Computed values

Crystal & Symmetry & Case & lab value & Method & Remark & Result \\
\hline
inverse trirutile Cr2WO6 & P42/mnm & (100) surface, 9.1 Å film & - & PBEsol+DMFT & not the ground state & largest long-lived d-shell local moment in the paramagnetic state 2.897 μ_B; maximum short-time (τ = 0) d-shell moment 3.046 μ_B \\
yttrium vanadium germanide YVGe & P4/nmm, no. 129 & (100) facet, 7.7 Å film & - & LDA & doubtful: it includes the strain energy of another functional's geometry & E$_{surf}$ 1.8 J/m2 \\
Mn-Pd compound MnPd$_{10}$ & C2/m, no. 12 & (100) facet, 13.4 Å film & - & r²SCAN & - & E$_{surf}$ 1.8 J/m2 \\
Cs$_{2}$Ba$_{3}$Cu$_{2}$Sb$_{2}$S$_{10}$ & P$\bar{1}$, no. 2 & Te incorporated on the S sublattice ($\mathrm{Te_{S}}$) (site 1 of 5), 1 in 20 & - & r²SCAN & - & energy of substitution 0.9 eV \\
Y2GaSnGe & P21/m & - & - & LDA & - & average DOS within approximately ±0.4 eV of the Fermi level 0.532 states/eV per atom \\
SrRuO3 & Imma & - & SrRuO3 (perovskite, Pnma): ordered moment 1.4 μB (for Ru, neutron diffraction) & PBEsol & - & average DOS within approximately ±0.4 eV of the Fermi level 0.536 states/eV per atom; spin polarization near E$_{F}$ -15.66 %; highest spin magnetic moment among all atomic sites 1.221 μ_B \\
Nb-Au compound NbAu$_{2}$ & P6/mmm, no. 191 & (10$\bar{1}$0) facet, 12.0 Å film & - & HSEsol+SOC & - & work function φ 5.5 eV \\
Mg-La-Y compound Mg$_{9}$LaY$_{2}$ & R$\bar{3}$m, no. 166 & Ba incorporated on the La sublattice ($\mathrm{Ba_{La}}$), 1 in 4 & - & r²SCAN+SOC & - & average DOS within approximately ±0.4 eV of the Fermi level 0.801 states/eV per atom \\
Ni-In-Bi compound Ni$_{2}$InBi & P$\bar{6}$m2, no. 187 & neutral vacancy on the Bi sublattice ($\mathrm{V_{Bi}}$) (site 1 of 2), 36-atom cell, from the pure elements & - & r²SCAN & - & formation enthalpy 2.0 eV \\
BaGaSbF & P4/nmm, no. 129 & neutral N interstitial defect ($\mathrm{N_{i}}$), 32-atom cell, from the pure elements & - & PBEsol & - & formation enthalpy 0.9 eV \\
Ra$_{2}$TeF$_{2}$ & I4/mmm, no. 139 & - & - & PET-MAD-S 1.6 (machine-learned potential) & - & formation energy per atom -3.2 eV per atom \\
In$_{5}$Ga$_{3}$P$_{4}$As$_{4}$ & Cm, no. 8 & - & - & r²SCAN & - & formation energy per atom -0.4 eV per atom \\
GeBi$_{2}$Se$_{4}$ & R3m, no. 160 & atomically thin sheet, 1 layer & - & HSE06 & - & calculated E$_{gap}$ 0.4 eV \\
Co-Pt compound CoPt & I4$_{1}$/amd, no. 141 & (101) facet, 10.0 Å film & - & PBEsol & - & average DOS within approximately ±0.2 eV of the Fermi level 1.403 states/eV per atom; spin polarization near E$_{F}$ -72.13 %; highest spin magnetic moment among all atomic sites 2.044 μ_B \\
TaMo10 & C2/m & (110) surface, 8.3 Å film & - & PBEsol & - & work function φ 4.2 eV \\
Sc-In compound Sc$_{2}$In$_{3}$ & P4/m, no. 83 & - & - & r²SCAN+D3(BJ) & - & average DOS within approximately ±0.2 eV of the Fermi level 0.640 states/eV per atom \\
LaIrSbO & P4/nmm, no. 129 & (101) facet, 7.6 Å film & - & PBEsol & - & work function φ 3.8 eV \\
ScPtCu & I4mm & (100) surface, 8.4 Å film & - & MVS & - & average DOS within approximately ±0.2 eV of the Fermi level 0.415 states/eV per atom \\
PtPdZn4 & C2/m & (100) surface, 12.2 Å film & - & r²SCAN+SOC & - & calculated E$_{gap}$ 0.0 eV \\
lead cadmium tin sulfide Pb$_{2}$CdSn$_{2}$S$_{5}$ & R$\bar{3}$m, no. 166 & (11$\bar{2}$0) facet, 4.1 Å film & - & PBEsol & - & E$_{surf}$ 0.2 J/m2 \\
copper molybdenum tungsten oxide Cu$_{2}$MoWO$_{7}$ & P$\bar{1}$, no. 2 & - & - & r²SCAN & - & harmonic mean of the directional hole effective masses 1.865 mₑ; energy relative to the composition-weighted average of Cu$_{2}$Mo$_{2}$O$_{7}$ and Cu$_{2}$W$_{2}$O$_{7}$ in their P$\bar{1}$ forms -3.059 meV per atom \\
GaAl$_{5}$N$_{5}$P & Cm, no. 8 & - & - & PBEsol+D3 & - & calculated maximum gap around the Fermi energy 0.595 eV; calculated energy of the lowest unoccupied state relative to the highest occupied state 0.595 eV \\
CuIn2AsS2 & I-4m2 & (100) surface, 8.1 Å film & - & r²SCAN+D3(BJ) & - & IP 4.8 eV \\
RhIn5 & Pmma & Sn substituting for In (site 1 of 4), 1 in 20 & - & rMS-RPBEl & doubtful: it includes the strain energy of another functional's geometry & energy of substitution 0.0 eV \\
HfTi2Ru2NiGa2Al & Amm2 & - & - & PET-OMat-S (machine-learned potential) & - & formation energy per atom -0.6 eV per atom \\
BeH2 & I-42d & (110) surface, 5.6 Å film & - & PET-OMat-S (machine-learned potential) & - & E$_{surf}$ 0.9 J/m2 \\
Rh-Au-In compound RhAuIn$_{4}$ & P4/mmm, no. 123 & - & - & BEEF-vdW & - & calculated E$_{gap}$ 0.0 eV \\
Mg3Pd4Al2 & P-3m1 & Ni substituting for Pd (8-fold site), 1 in 16 & - & PBEsol & - & energy of substitution 0.9 eV \\
Ti-Fe-Ga compound Ti$_{4}$Fe$_{5}$Ga & P4/mmm, no. 123 & (110) facet, 8.2 Å film & - & r²SCAN & doubtful & E$_{surf}$ 2.0 J/m2 \\
scandium gallium aluminum nitride Sc$_{2}$GaAl$_{2}$N$_{5}$ & R$\bar{3}$m, no. 166 & - & - & GW (G₀W₀@r²SCAN) & - & calculated maximum gap around the Fermi energy 2.488 eV; calculated energy of the lowest unoccupied state relative to the highest occupied state 2.488 eV \\
CsNaPH & P3m1, no. 156 & - & - & PBEsol & - & mean atomic volume 26 A^3/atom \\
Pd-Ni compound PdNi$_{3}$ & R$\bar{3}$m, no. 166 & - & - & PBEsol & - & bulk modulus B$_{0}$ 218 GPa \\